First-principles data

With DFT-r2SCAN, we obtain for a Ga atom (bonded to 4 O; 2.52 Å from the defect) at interstitial H (charge -1; as H on metal; nearest metals In at 1.8 Å, Ga at 2.2 Å, Ga at 2.5 Å, Ga at 2.7 Å and In at 2.8 Å) in amorphous multicomponent oxide with In, Ga and Zn cations in a mole ratio of 1:4:1 (remark: not checked against measurements; a learned potential made the glass; usually not the lowest form at this charge; includes a lasting rearrangement of the glass; without the cell's charged background, about 0.2 eV higher per unit of positive charge; with the core hole its sign may differ) an initial-state Ga 1s binding energy relative to the average for gallium in the defect-free film of 0.35 eV and a change in the atom's initial-state Ga 1s binding energy on introducing the defect of 0.15 eV. With DFT-r2SCAN, we obtain for a Ga atom (bonded to 4 O; to 5 O without the defect; 3.40 Å from the defect) at interstitial H (charge -1; as H on metal; nearest metals In at 1.7 Å, Ga at 1.8 Å, Ga at 2.5 Å, Zn at 3.1 Å and Ga at 3.4 Å) in amorphous multicomponent oxide with In, Ga and Zn cations in a mole ratio of 1:2:1 (remark: not checked against measurements; a learned potential made the glass; usually not the lowest form at this charge; includes a lasting rearrangement of the glass; without the cell's charged background, about 0.2 eV higher per unit of positive charge; with the core hole its sign may differ) an initial-state Ga 1s binding energy relative to the average for gallium in the defect-free film of 0.39 eV and a change in the atom's initial-state Ga 1s binding energy on introducing the defect of 0.18 eV.